Crystal & Symmetry & Functional & Result \\
\hline
CdIn2GeSb2As2 & Fmm2 & DFT (r2SCAN) & isotropic shear modulus μ (Hill approximation) 24.97 GPa; Young's modulus E in the Hill approximation 64.38 GPa; maximum zone-centre phonon frequency ω_max of the modelled cell 230.9 cm-1; mixing enthalpy with respect to I-42m CdIn2GeAs4 and I-42m CdIn2GeSb4 24.68 meV atom⁻¹; ν_VRH 0.289; speed of sound (longitudinal, polycrystalline) 3.884 km/s \\
Cd2Zn3S4Se & I-4m2 & PET-MAD-S 1.6 (machine-learned potential) & isotropic shear modulus μ (Hill approximation) 23.00 GPa; Young's modulus E in the Hill approximation 61.77 GPa; elastic stiffness coefficient c11 104.7 GPa; elastic stiffness coefficient c12 33.69 GPa; elastic stiffness coefficient c13 56.02 GPa; elastic stiffness coefficient c33 89.93 GPa \\
ZrPtCuAl & F-43m & MACE-MPA-0 (machine-learned potential) & isotropic shear modulus μ (Hill approximation) 31.53 GPa; Young's modulus E in the Hill approximation 88.59 GPa; elastic stiffness coefficient c11 175.2 GPa; elastic stiffness coefficient c12 145.5 GPa; elastic stiffness coefficient c44 51.90 GPa; ν_VRH 0.405 \\
ZrNbSiC & P-6m2 & PET-MAD-S 1.6 (machine-learned potential) & isotropic shear modulus μ (Hill approximation) 101.2 GPa; Young's modulus E in the Hill approximation 255.1 GPa; elastic stiffness coefficient c11 280.0 GPa; elastic stiffness coefficient c12 128.6 GPa; elastic stiffness coefficient c13 120.6 GPa; elastic stiffness coefficient c33 295.8 GPa \\
MgHf2O5 & Cmcm & DFT (PBEsol) & isotropic shear modulus μ (Hill approximation) 64.90 GPa; Young's modulus E in the Hill approximation 171.0 GPa; ν_VRH 0.317; speed of sound (longitudinal, polycrystalline) 5.777 km/s; v_t (polycrystal) 2.990 km/s \\
ordered CuBS0.5Te1.5 & C2 & optPBE-vdW & isotropic shear modulus μ (Hill approximation) 39.65 GPa; Young's modulus E in the Hill approximation 100.6 GPa; maximum zone-centre phonon frequency ω_max of the modelled cell 556.6 cm-1; ν_VRH 0.268; speed of sound (longitudinal, polycrystalline) 4.660 km/s; v_t (polycrystal) 2.623 km/s \\
FrNa2AsO4 & I-42m & PET-MAD-S 1.6 (machine-learned potential) & isotropic shear modulus μ (Hill approximation) 16.23 GPa; Young's modulus E in the Hill approximation 43.18 GPa; elastic stiffness coefficient c11 72.60 GPa; elastic stiffness coefficient c12 41.29 GPa; elastic stiffness coefficient c13 26.67 GPa; elastic stiffness coefficient c33 56.13 GPa \\
Ti2V3CN4 & P-6m2 & PET-OMat-S (machine-learned potential) & isotropic shear modulus μ (Hill approximation) 186.4 GPa; Young's modulus E in the Hill approximation 463.9 GPa; elastic stiffness coefficient c11 582.0 GPa; elastic stiffness coefficient c12 152.8 GPa; elastic stiffness coefficient c13 123.9 GPa; elastic stiffness coefficient c33 767.8 GPa \\
NaAg4Br5 & I4/mmm & GFN1-xTB (tight binding) & isotropic shear modulus μ (Hill approximation) 10.46 GPa; Young's modulus E in the Hill approximation 29.26 GPa; elastic stiffness coefficient c11 58.35 GPa; elastic stiffness coefficient c12 48.06 GPa; elastic stiffness coefficient c13 33.80 GPa \\
Ti2Ni3Pd3 & C222 & PET-OMat-S (machine-learned potential) & isotropic shear modulus μ (Hill approximation) 76.28 GPa; Young's modulus E in the Hill approximation 201.0 GPa; maximum zone-centre phonon frequency ω_max of the modelled cell 256.0 cm-1; mixing enthalpy with respect to I4/mmm TiPd3 and I4/mmm TiNi3 33.23 meV atom⁻¹; ν_VRH 0.317; speed of sound (longitudinal, polycrystalline) 5.607 km/s \\
ordered Sr2Ir2Al0.5Ga0.5Si & I4mm & PET-MAD-S 1.6 (machine-learned potential) & isotropic shear modulus μ (Hill approximation) 43.91 GPa; Young's modulus E in the Hill approximation 103.7 GPa; maximum zone-centre phonon frequency ω_max of the modelled cell 377.5 cm-1; mixing enthalpy with respect to P4mm Sr2Ir2GaSi and P4mm Sr2Ir2AlSi -0.977 meV atom⁻¹; ν_VRH 0.181; speed of sound (longitudinal, polycrystalline) 3.886 km/s \\
ordered CaMgSn0.5Ge0.5 & Imma & hybrid DFT (HSE06) & isotropic shear modulus μ (Hill approximation) 33.70 GPa; Young's modulus E in the Hill approximation 80.78 GPa; maximum zone-centre phonon frequency ω_max of the modelled cell 292.5 cm-1; mixing enthalpy with respect to P4/nmm CaMgSn and P4/nmm CaMgGe 13.57 meV atom⁻¹; ν_VRH 0.199; speed of sound (longitudinal, polycrystalline) 5.106 km/s \\
Ba2MgSeO6 & Fm-3m & DFT (PBEsol) & isotropic shear modulus μ (Hill approximation) 80.04 GPa; Young's modulus E in the Hill approximation 198.8 GPa; elastic stiffness coefficient c11 201.1 GPa; elastic stiffness coefficient c12 91.99 GPa; elastic stiffness coefficient c44 103.5 GPa \\
CaLaIn4 & Imm2 & PET-MAD-S 1.6 (machine-learned potential) & isotropic shear modulus μ (Hill approximation) 33.23 GPa; Young's modulus E in the Hill approximation 82.35 GPa; ν_VRH 0.239; speed of sound (longitudinal, polycrystalline) 3.868 km/s; v_t (polycrystal) 2.264 km/s; Debye temperature (elastic) 248.4 K \\
TiNb2B4 & Immm & PET-OMAD-S (machine-learned potential) & isotropic shear modulus μ (Hill approximation) 191.2 GPa; Young's modulus E in the Hill approximation 450.9 GPa; ν_VRH 0.179; speed of sound (longitudinal, polycrystalline) 8.644 km/s; v_t (polycrystal) 5.405 km/s; Debye temperature (elastic) 821.8 K \\
MgBeSe2 & P-4m2 & DFT (PBEsol) & isotropic shear modulus μ (Hill approximation) 25.27 GPa; Young's modulus E in the Hill approximation 66.63 GPa; maximum zone-centre phonon frequency ω_max of the modelled cell 508.4 cm-1; ν_VRH 0.319; speed of sound (longitudinal, polycrystalline) 5.032 km/s; v_t (polycrystal) 2.596 km/s \\
Ir2AgZn3 & Cmmm & PET-OMAD-S (machine-learned potential) & isotropic shear modulus μ (Hill approximation) 64.55 GPa; Young's modulus E in the Hill approximation 173.0 GPa; ν_VRH 0.340; speed of sound (longitudinal, polycrystalline) 4.397 km/s; v_t (polycrystal) 2.163 km/s; Debye temperature (elastic) 301.4 K \\
In5GaP5Sb & Pmm2 & PET-MAD-S 1.6 (machine-learned potential) & isotropic shear modulus μ (Hill approximation) 29.45 GPa; Young's modulus E in the Hill approximation 76.28 GPa; ν_VRH 0.295; Vickers hardness H_V from an empirical formula 4.447 GPa; speed of sound (longitudinal, polycrystalline) 4.555 km/s; v_t (polycrystal) 2.456 km/s \\
Ca3WO6 & C2/m & PET-MAD-S 1.6+D3(BJ) (machine-learned potential) & isotropic shear modulus μ (Hill approximation) 56.11 GPa; Young's modulus E in the Hill approximation 147.5 GPa; ν_VRH 0.315; speed of sound (longitudinal, polycrystalline) 6.353 km/s; v_t (polycrystal) 3.304 km/s; Debye temperature (elastic) 469.1 K \\
CsNaPbF6 & P312 & DFT (PBEsol) & isotropic shear modulus μ (Hill approximation) 7.42 GPa; Young's modulus E in the Hill approximation 19.65 GPa; elastic stiffness coefficient c11 31.91 GPa; elastic stiffness coefficient c12 17.87 GPa; elastic stiffness coefficient c13 12.68 GPa \\
In2AsPSe6Te2 & P1 & PET-OMat-S (machine-learned potential) & isotropic shear modulus μ (Hill approximation) 6.95 GPa; Young's modulus E in the Hill approximation 17.62 GPa; ν_VRH 0.268; speed of sound (longitudinal, polycrystalline) 2.190 km/s; v_t (polycrystal) 1.232 km/s; Debye temperature (elastic) 128.3 K \\
TaNb4N5 & P-6m2 & PET-MAD-S 1.6 (machine-learned potential) & isotropic shear modulus μ (Hill approximation) 205.7 GPa; Young's modulus E in the Hill approximation 491.8 GPa; elastic stiffness coefficient c11 510.2 GPa; elastic stiffness coefficient c12 140.8 GPa; elastic stiffness coefficient c13 113.8 GPa; elastic stiffness coefficient c33 676.4 GPa \\
IrPtGe4 & P4/mmm & MACE-MPA-0 (machine-learned potential) & isotropic shear modulus μ (Hill approximation) 27.00 GPa; Young's modulus E in the Hill approximation 75.89 GPa; elastic stiffness coefficient c11 166.4 GPa; elastic stiffness coefficient c12 114.2 GPa; elastic stiffness coefficient c13 117.3 GPa; elastic stiffness coefficient c33 168.5 GPa \\
Nb7V & I4/mmm & GFN1-xTB (tight binding) & isotropic shear modulus μ (Hill approximation) 41.60 GPa; Young's modulus E in the Hill approximation 112.1 GPa; elastic stiffness coefficient c11 187.4 GPa; elastic stiffness coefficient c12 76.99 GPa; elastic stiffness coefficient c13 102.2 GPa; elastic stiffness coefficient c33 163.4 GPa \\
Zr2WRh & P4/mmm & PET-OMat-S (machine-learned potential) & isotropic shear modulus μ (Hill approximation) 54.38 GPa; Young's modulus E in the Hill approximation 146.8 GPa; elastic stiffness coefficient c11 231.3 GPa; elastic stiffness coefficient c12 155.1 GPa; elastic stiffness coefficient c13 109.2 GPa; elastic stiffness coefficient c33 261.0 GPa \\
Zr8Co3Ni & P422 & EAM (force field) & isotropic shear modulus μ (Hill approximation) 37.19 GPa; Young's modulus E in the Hill approximation 101.8 GPa; maximum zone-centre phonon frequency ω_max of the modelled cell 265.9 cm-1; mixing enthalpy with respect to I4/mcm Zr2Co and I4/mcm Zr2Ni 0.374 meV atom⁻¹; ν_VRH 0.368; speed of sound (longitudinal, polycrystalline) 4.907 km/s \\
lanthanum fluoride selenide & R-3m & SevenNet-0 (machine-learned potential) & isotropic shear modulus μ (Hill approximation) 18.16 GPa; Young's modulus E in the Hill approximation 49.68 GPa; elastic stiffness coefficient c11 102.0 GPa; elastic stiffness coefficient c12 51.73 GPa; elastic stiffness coefficient c13 36.82 GPa; elastic stiffness coefficient c33 108.3 GPa \\
NbTi2SiC4 & P3m1 & MACE-MPA-0 (machine-learned potential) & isotropic shear modulus μ (Hill approximation) 51.15 GPa; Young's modulus E in the Hill approximation 138.1 GPa; elastic stiffness coefficient c11 240.8 GPa; elastic stiffness coefficient c12 135.6 GPa; elastic stiffness coefficient c13 106.1 GPa; elastic stiffness coefficient c33 212.7 GPa \\
AgSb3S6 & C2/m & PET-OMAD-S (machine-learned potential) & isotropic shear modulus μ (Hill approximation) 13.70 GPa; Young's modulus E in the Hill approximation 36.15 GPa; ν_VRH 0.319; speed of sound (longitudinal, polycrystalline) 3.229 km/s; v_t (polycrystal) 1.664 km/s; Debye temperature (elastic) 197.0 K \\
ordered Na0.5K0.5TaS2 & P-3m1 & PET-MAD-S 1.6 (machine-learned potential) & isotropic shear modulus μ (Hill approximation) 48.69 GPa; Young's modulus E in the Hill approximation 120.5 GPa; elastic stiffness coefficient c11 151.7 GPa; elastic stiffness coefficient c12 56.79 GPa; elastic stiffness coefficient c13 31.23 GPa; elastic stiffness coefficient c33 148.2 GPa \\
silver aluminium telluride & P-4m2 & PET-OMat-S (machine-learned potential) & isotropic shear modulus μ (Hill approximation) 15.77 GPa; Young's modulus E in the Hill approximation 42.11 GPa; elastic stiffness coefficient c11 69.21 GPa; elastic stiffness coefficient c12 22.55 GPa; elastic stiffness coefficient c13 35.44 GPa; elastic stiffness coefficient c33 58.93 GPa \\
Ba2Y2O5 & C2/m & MACE-MPA-0 (machine-learned potential) & isotropic shear modulus μ (Hill approximation) 38.93 GPa; Young's modulus E in the Hill approximation 103.0 GPa; ν_VRH 0.322; speed of sound (longitudinal, polycrystalline) 5.211 km/s; v_t (polycrystal) 2.668 km/s; Debye temperature (elastic) 339.7 K \\